Calculated properties

Task: estimate the r2SCAN+U result for Rb2CoMnCl6 (space group R-3m).
Answer: electron mass m* in the basal (ab) plane 19 mₑ